Computed values

At the r²SCAN level, trigonal RbPrCr2O8 [No. 164] shows a number of electrons in occupied 4p states per Rb atom of 6.0, a centre of gravity of the occupied Rb 4p states with respect to the top of the valence band of -8.01 eV, a number of electrons in occupied 5d states per Pr atom of 1.1, a centre of gravity of the occupied Pr 5d states with respect to the top of the valence band of -2.58 eV, a number of electrons in occupied 3d states per Cr atom of 3.9 and a centre of gravity of the occupied Cr 3d states with respect to the top of the valence band of -3.37 eV. According to r²SCAN, monoclinic Sr2Cu3Ga2 [No. 12] has a number of electrons in occupied 3d states per Cu atom of 9.8, a centre of gravity of the occupied Cu 3d states with respect to the Fermi energy of -3.10 eV, a number of electrons in occupied 4s states per Ga atom of 1.5, a centre of gravity of the occupied Ga 4s states with respect to the Fermi energy of -6.33 eV, a number of electrons in occupied 4p states per Ga atom of 3.0 and a centre of gravity of the occupied Ga 4p states with respect to the Fermi energy of -2.33 eV. According to r²SCAN, triclinic Li3ScTi2S6 [No. 2] has a number of electrons in occupied 3d states per Sc atom of 1.7, a number of electrons in occupied 3d states per Ti atom of 2.7, a centre of gravity of the occupied Ti 3d states with respect to the top of the valence band of -2.93 eV, a number of electrons in occupied 3p states per S atom of 4.9 and a centre of gravity of the occupied S 3p states with respect to the top of the valence band of -3.78 eV. At the r²SCAN level, rhombohedral Na3Sc3SnO8 [No. 166] shows a number of electrons in occupied 2p states per O atom of 5.1 and a centre of gravity of the occupied O 2p states with respect to the top of the valence band of -1.43 eV. At the r²SCAN level, SrPtCu2 [Pmmn] shows a number of electrons in occupied 5d states per Pt atom of 9.4, a centre of gravity of the occupied Pt 5d states with respect to the Fermi energy of -3.11 eV, a number of electrons in occupied 3d states per Cu atom of 9.8 and a centre of gravity of the occupied Cu 3d states with respect to the Fermi energy of -2.87 eV. At the r2SCAN+rVV10 level, monoclinic Li3PaPu2Te6 [No. 12] shows a number of electrons in occupied 6d states per Pa atom of 2.5, a number of electrons in occupied 5f states per Pa atom of 1.9, a centre of gravity of the occupied Pa 5f states with respect to the Fermi energy of -1.14 eV, a number of electrons in occupied 6d states per Pu atom of 2.0, a number of electrons in occupied 5f states per Pu atom of 5.6 and a centre of gravity of the occupied Pu 5f states with respect to the Fermi energy of -0.90 eV. According to r²SCAN, ZrMnGa [Amm2] has a number of electrons in occupied 4p states per Ga atom of 2.5 and a centre of gravity of the occupied Ga 4p states with respect to the Fermi energy of -3.26 eV. According to r²SCAN, tetragonal SrFe4Al8 [No. 139] has a number of electrons in occupied 3d states per Fe atom of 6.9, a centre of gravity of the occupied Fe 3d states with respect to the Fermi energy of -2.42 eV, a number of electrons in occupied 3p states per Al atom of 2.3 and a centre of gravity of the occupied Al 3p states with respect to the Fermi energy of -3.63 eV. According to r²SCAN, EuCuIn4 [Cmcm] has a number of electrons in occupied 5s states per In atom of 1.1, a centre of gravity of the occupied In 5s states with respect to the Fermi energy of -5.57 eV, a number of electrons in occupied 5p states per In atom of 2.0 and a centre of gravity of the occupied In 5p states with respect to the Fermi energy of -3.18 eV. At the r2SCAN+rVV10 level, tetragonal AcCdBiO [No. 129] shows a number of electrons in occupied 6d states per Ac atom of 1.3, a centre of gravity of the occupied Ac 6d states with respect to the top of the valence band of -4.16 eV, a number of electrons in occupied 5f states per Ac atom of 0.4, a centre of gravity of the occupied Ac 5f states with respect to the top of the valence band of -3.66 eV, a number of electrons in occupied 4d states per Cd atom of 10 and a centre of gravity of the occupied Cd 4d states with respect to the top of the valence band of -9.44 eV. According to r2SCAN+rVV10, C9H14AgN5S3 [P63/m] has a number of electrons in occupied 1s states per H atom of 0.6, a centre of gravity of the occupied H 1s states with respect to the top of the valence band of -6.62 eV, a number of electrons in occupied 3p states per S atom of 4.4 and a centre of gravity of the occupied S 3p states with respect to the top of the valence band of -2.94 eV. At the r2SCAN+U level, triclinic NiMn3Sn2(PO4)6 [No. 1] shows a number of electrons in occupied 5p states per Sn atom of 0.9, a centre of gravity of the occupied Sn 5p states with respect to the top of the valence band of -7.28 eV, a number of electrons in occupied 3p states per P atom of 1.1, a centre of gravity of the occupied P 3p states with respect to the top of the valence band of -6.53 eV, a number of electrons in occupied 2p states per O atom of 5.1 and a centre of gravity of the occupied O 2p states with respect to the top of the valence band of -4.44 eV. According to r²SCAN, orthorhombic NiIr2 [No. 63] has a number of electrons in occupied 3d states per Ni atom of 8.8, a centre of gravity of the occupied Ni 3d states with respect to the Fermi energy of -2.10 eV, a number of electrons in occupied 5d states per Ir atom of 7.9 and a centre of gravity of the occupied Ir 5d states with respect to the Fermi energy of -4.09 eV. According to r2SCAN+rVV10, monoclinic CrW2Se4S2 [No. 7] has a number of electrons in occupied 3d states per Cr atom of 4.9, a centre of gravity of the occupied Cr 3d states with respect to the Fermi energy of -2.64 eV, a number of electrons in occupied 5d states per W atom of 5.0, a centre of gravity of the occupied W 5d states with respect to the Fermi energy of -2.97 eV, a number of electrons in occupied 4p states per Se atom of 4.2 and a centre of gravity of the occupied Se 4p states with respect to the Fermi energy of -3.51 eV. According to r²SCAN, tetragonal La2Pd3AgGe4 [No. 115] has a number of electrons in occupied 4d states per Ag atom of 9.7, a centre of gravity of the occupied Ag 4d states with respect to the Fermi energy of -5.26 eV, a number of electrons in occupied 4s states per Ge atom of 1.4, a centre of gravity of the occupied Ge 4s states with respect to the Fermi energy of -8.69 eV, a number of electrons in occupied 4p states per Ge atom of 2.8 and a centre of gravity of the occupied Ge 4p states with respect to the Fermi energy of -2.95 eV. According to r2SCAN+U, Mn2Ti3Nb(PO4)6 [R3] has a number of electrons in occupied 3p states per P atom of 1.0, a centre of gravity of the occupied P 3p states with respect to the top of the valence band of -7.73 eV, a number of electrons in occupied 2p states per O atom of 5.0 and a centre of gravity of the occupied O 2p states with respect to the top of the valence band of -5.54 eV.